| formula | space group | functional | result |
|---|---|---|---|
| V₄Ni₂N | Fd3̄m, #227 | r2SCAN meta-GGA | number of electrons in occupied 3d states per V atom 3.9; mean energy of the filled vanadium 3d states measured from the Fermi level -2.13 eV; number of electrons in occupied 3d states per Ni atom 8.8; mean energy of the filled nickel 3d states measured from the Fermi level -2.65 eV; number of electrons in occupied 2p states per N atom 4.1; mean energy of the filled nitrogen 2p states measured from the Fermi level -6.09 eV |
| Ca₂Ag₅Zn₂Al | P4/mbm, #127 | r2SCAN meta-GGA | magnitude of the Zn quadrupole coupling constant 4.94 MHz; highest Zn NQR frequency 1.35 MHz; electric field gradient Vzz at Al 0.29 ×10²¹ V/m²; asymmetry parameter of the electric field gradient at Al 0.00; magnitude of the Al quadrupole coupling constant 1.04 MHz; highest Al NQR frequency 0.313 MHz |
| Li₂ScPaSe₄ | P2/m, #10 | r2SCAN meta-GGA | Sc 3d PDOS at EF (states/eV/Sc atom) 0.91; Pa 6d PDOS at EF (states/eV/Pa atom) 0.31; Pa 5f PDOS at EF (states/eV/Pa atom) 1.44; Se 4p PDOS at EF (states/eV/Se atom) 0.040 |
| Tl₂ZrI₂Br₄ | C2/m, #12 | r2SCAN+rVV10 | average Tl Bader charge 0.71 e; average Zr Bader charge 2.20 e; average I Bader charge -0.55 e; average Br Bader charge -0.63 e |
| skutterudite Co₂Ge₃Se₃ | - | r2SCAN meta-GGA | average Co Bader charge 0.08 e; average Ge Bader charge 0.49 e; average Se Bader charge -0.54 e |
| BaCa₂Au₃ | Cmmm, #65 | r2SCAN meta-GGA | position of the reflectivity dip 480 nm; reflectance at the dip 25 % |
| copper metagermanate | R3̄, #148 | r2SCAN meta-GGA | magnitude of the Ge quadrupole coupling constant 12.6 MHz; highest Ge NQR frequency 1.93 MHz |
| La₄MgGa₃ | P4/mmm, #123 | r2SCAN meta-GGA | resistivity–mean free path product along the worst axis 31.3 ×10⁻¹⁶ Ω m² |